4H-SiC (P6$_3$mc), iridium dopant on a carbon site (IrC), 4H polytype, C k site, charge state -1, Ir relaxed off-site, free-carrier scattering neglected, defect concentration 1×10²⁰ cm⁻³; HSE06 (partly with r2SCAN force constants) + T-matrix and Boltzmann transport (remark: the same calculation in r2SCAN missed its lab check on dopants that give free carriers; the defect's scattering is probably a little low; from a small supercell, whose images affect the defect strongly); avg. phonon-defect scattering rate (ΔIFC only, f = 2 THz): 0.23 ns⁻¹; avg. phonon-defect scattering rate (ΔIFC only, f = 3 THz): 1.3 ns⁻¹; avg. phonon-defect scattering rate (ΔIFC only, f = 4 THz): 5.0 ns⁻¹; avg. phonon-defect scattering rate (ΔIFC only, f = 6 THz): 47 ns⁻¹; avg. phonon-defect scattering rate (ΔIFC only, f = 8 THz): 140 ns⁻¹; avg. phonon-defect scattering rate (ΔIFC only, f = 12 THz): 100 ns⁻¹
fluorine-terminated silicon (100) in the 2×1 reconstruction (one F at each end of every dimer), one impact of a neutral 50 eV Ar atom, perpendicular incidence, impact site 0.1 Å from the centre of the largest hollow among the top atoms, path missing Si (1.2 Å below the top) by 1.89 Å and Si (2.5 Å below the top) by 0.15 Å, slab temperature 0 K, depth origin at the host's highest atom, increasing downward; r2SCAN molecular dynamics (remark: the slab is thin for this impact; one trajectory, not a mean); projectile depth position (t = 503.9 fs): 3.18 Å
IrAl$_3$ (P6$_3$/mmc), brittle cleavage parallel to the (0001) crystallographic plane, Na$_3$As-type, cut at an interlayer spacing of 1.24 Å, symmetric Al termination; RPBE on rescaled r2SCAN geometries (remark: not checked against measurements); unrelaxed work of separation (both surfaces combined): 2.73 J/m^2; critical stress σ$_c$ for rigid cleavage, estimated at the r²SCAN peak-stress opening: 20.5 GPa
wurtzite ZnO (P63mc), vanadium (V, which isn't a vacancy) on Zn's site, charge +1, spin 1, about C3v symmetry, nucleus: O with 1 V at 1.91 Å and 3 Zn at 2.02 to 2.04 Å, 1.91 Å from the atom with the most spin, mean of 3 alike; r2SCAN on HSE06 geometries; quadrupolar coupling constant χ of oxygen-17: -0.38 MHz; net spin within the atom's Voronoi cell: 0.029 electrons
cleavage of the Si–C bond in Si(OH)$_3$-CH$_3$, a molecular model of low-k organosilicate glass, by aqueous HF, 2 additional explicit H₂O, etchant at 1 mol L⁻¹, associative reaction path; LC-ωPBE-D3(BJ)/SMD//B3LYP-D4 (remark: this method missed its lab check; the change with temperature is unreliable); log10 of the per-bond transition state theory rate in s⁻¹ at 80 °C in 1 M etchant: -14.4
HfO$_2$, lattice O atom given an initial recoil energy, monoclinic baddeleyite lattice (a < b < c, β = 99°), recoil atom with 4-fold Hf coordination, simulation box of 192 atoms at 0 K, initial velocity roughly 3° from [100] and 61° from the vector to a bonded neighbor, along a line passing 1.1 Å from the O atom 2.8 Å in front; r2SCAN molecular dynamics (remark: not checked against measurements); excess energy of the relaxed damaged cell over the undamaged cell following a recoil of 42.8 eV: 5.59 eV
amorphous indium gallium oxide with an atomic In:Ga ratio of 1:5, Ga atom (bonded to 4 O; 3.97 Å from the defect) at an O vacancy holding one H (charge -1; as H on metal; the missing O was bonded to 3 Ga; nearest metals Ga at 2.0 Å, Ga at 2.2 Å, Ga at 2.2 Å, Ga at 3.4 Å and In at 3.5 Å); LAK on r2SCAN geometries (remark: such values missed their lab check; a learned potential made the glass; it may ionize in a larger cell; metals trap two of the electrons, and in HSE06 such forms are almost never as stable as charge +1); NQCC C_Q for Ga-71: 15.9 MHz
amorphous In-Ga oxide (In:Ga = 1:2), Ga atom (bonded to 4 O at 1.81 to 1.95 Å), defect-free, quenched sample 6; r2SCAN with semicore states (remark: such values missed their lab check; a learned potential made the glass); NQCC C_Q for Ga-71: -24.6 MHz
ZnTe (F-43m) with I on 6.25% of the Te sites (1.1×10²¹ cm⁻³), periodic array of neutral dopants, at the undoped r2SCAN+rVV10 lattice, no spin-orbit coupling; TASK on r2SCAN geometries (remark: not checked against measurements); energy shift of the top of the valence band on doping, with the cores of the host atoms lined up: -0.113 eV; unfolded spectral weight of the valence band maximum: 96 %; atom-projected weight of I at the valence band edge E$_V$: 1.9 %; doping-induced conduction band edge shift (aligned at the host cores): -0.110 eV; Bloch character retained by the conduction band edge: 99 %; projection of the CBM state onto I: 2.5 %
In at an Zr site in a-Zr$_{41}$Si$_{11}$N$_{48}$, averaged over sites; RPBE on r2SCAN geometries (remark: not checked against measurements; a learned potential made the glass; some hops differ from the host atom's; sites were chosen for an easy hop of the host's atom); binding energy to a neighboring Zr vacancy (positive = attractive): -0.13 eV
bixbyite In$_2$O$_3$ (Ia$\bar{3}$), ruthenium dopant on an indium site (RuIn), charge +1, spin 1, on the In site with 6 O at a mean 2.18 Å, about Ci symmetry, nucleus: In with 6 O at 2.11 to 2.22 Å, 3.83 Å from the atom with the most spin, mean of 2 alike; PBEsol on HSE06 geometries (remark: the isotropic part lacks core polarization); isotropic part of the ¹¹⁵In hyperfine interaction: 25.1 MHz; axial component of the ¹¹⁵In hyperfine tensor, (A∥ − a$_{iso}$)/2: 1.51 MHz
amorphous indium zinc oxide with an atomic In:Zn ratio of 2:1, H atom (of a hydroxyl; nearest O at 0.980 and 1.91 Å; its O has Zn at 1.98 Å (which has 4 O), In at 2.21 Å (3 O)) at interstitial H (charge -1; as a hydroxyl; nearest metals Zn at 2.4 Å, In at 2.5 Å, Zn at 2.6 Å, In at 2.8 Å and In at 3.1 Å); LAK on r2SCAN geometries (remark: such values missed their lab check, which had only other elements; a learned potential made the glass; metals trap two of the electrons, and in HSE06 such forms are almost never as stable as charge +1; includes a lasting rearrangement of the glass); ²H quadrupole coupling C_Q (eQV_zz/h): 0.249 MHz; η (EFG): 0.04
gaseous Mo(CO)5, name: pentacarbonylmolybdenum; ωB97M-V//ωB97X-D3(BJ); EA_ad: 1.77 eV
a-Al$_3$O$_3$N, one triplet O2 molecule, at rest in the deepest energy well of a single cell, centered 1.72 Å from the closest atom of the undisturbed matrix, with a closest contact of 1.98 Å between O and Al; r2SCAN+rVV10 (remark: a learned potential made the glass; bonds of the glass change; the search can miss sites where the gas takes an electron or reacts; the gas is partly an ion, which semilocal DFT favours; some of the gas's spin passes to the glass); highest harmonic normal-mode frequency of the gas species with the glass network fixed: 1190 cm^-1; 2nd highest harmonic frequency from the guest-only partial Hessian: 450 cm^-1; harmonic vibrational frequency of the guest's 3rd highest mode with the glass atoms frozen: 350 cm^-1; 4th highest harmonic eigenfrequency of the guest with the glass immobilised: 290 cm^-1; 5th highest harmonic eigenfrequency of the guest with the glass immobilised: 210 cm^-1; 6th highest harmonic eigenfrequency of the guest with the glass immobilised: 180 cm^-1
sinoite (Si$_2$N$_2$O), oxygen–fluorine complex (ON–FO), charge +1, spin 1/2, about C1 symmetry, nucleus: O with 2 Si at 1.60 to 1.63 Å, 3.78 Å from the atom with the most spin; r2SCAN on HSE06 geometries (remark: this charge is never the stable one); quadrupolar coupling constant χ of oxygen-17: -4.93 MHz; net spin within the atom's Voronoi cell: 0.004 electrons
BN (P63mc), wurtzite structure, in shear on (10-10) along [-12-10], other stresses relaxed; r2SCAN meta-GGA; modulus of rigidity at low strain: 420 GPa